Nb₂MoSi₂ (P4/mbm), neutral Nb-on-Mo antisite, 30-atom cell, from the pure elements / r²SCAN / formation enthalpy -0.5 eV
HgMnO₃ (R3̄), neutral Hg-on-Mn antisite, 40-atom cell, from the pure elements / r²SCAN (remark: doubtful) / formation enthalpy 7.5 eV
Hf₂Ti₂Al₃ (Cmmm), neutral vacant Al site, 28-atom cell, from the pure elements / r²SCAN / formation enthalpy 2.9 eV
In₄Se₃S (P3m1), neutral vacant In site (site 4 of 4), 32-atom cell, from the pure elements / LDA (remark: doubtful: it includes the strain energy of another functional's geometry) / formation enthalpy 2.9 eV
Y₂ScGa₉ (P4/mmm), neutral vacant Ga site (site 1 of 4), 24-atom cell, from the pure elements / PET-OMat-S (machine-learned potential) / formation enthalpy 1.0 eV
BaIn2Te4 (P4/nbm), neutral Te vacancy, 28-atom cell, from the pure elements / r²SCAN+D4 (remark: doubtful: it includes the strain energy of another functional's geometry) / formation enthalpy 2.1 eV
Y₂ScAlN₄ (I4̄), neutral Sc-on-Y antisite (site 1 of 2), 40-atom cell, from the pure elements / MS2 (remark: doubtful: it includes the strain energy of another functional's geometry) / formation enthalpy -0.2 eV
HfSnS2Te2 (P3m1), neutral Te vacancy (site 2 of 4), 36-atom cell, from the pure elements / r²SCAN+D3(BJ) (remark: doubtful) / formation enthalpy 3.2 eV
TaPt₂S₃Se₃ (P3m1), neutral O interstitial, 36-atom cell, from the pure elements / SevenNet-0 (machine-learned potential) (remark: doubtful: it includes the strain energy of another functional's geometry) / formation enthalpy -0.1 eV
Cs3Au2I (P4/mmm), neutral Au vacancy, 24-atom cell, from the pure elements / r²SCAN / formation enthalpy 0.7 eV
Hg3SSeTe (Imm2), neutral Hg vacancy (next to 2 S and 2 Se), 30-atom cell, from the pure elements / r²SCAN (remark: doubtful) / formation enthalpy 2.1 eV
Mg₃IrCu₂ (P3̄m1), neutral vacant Ir site, 48-atom cell, from the pure elements / rev-vdW-DF2 (remark: doubtful: it includes the strain energy of another functional's geometry) / formation enthalpy 0.9 eV
Mg₂Ga₂S₅ (P3̄m1), neutral H interstitial, 36-atom cell, from the pure elements / MACE-MPA-0+D3(BJ) (machine-learned potential) / formation enthalpy 0.3 eV
Mg₂Zn₄Se₃Te₃ (Cm), neutral Te-on-Se antisite (site 3 of 3), 36-atom cell, from the pure elements / HSE06 / formation enthalpy 0.6 eV
Li₂CoGeS₄ (Pc), neutral Li-on-Ge antisite, 32-atom cell, from the pure elements / HSE06 (remark: doubtful: it includes the strain energy of another functional's geometry) / formation enthalpy 3.7 eV
UPS (P4/nmm), neutral O interstitial, 24-atom cell, from the pure elements / PBEsol / formation enthalpy -1.6 eV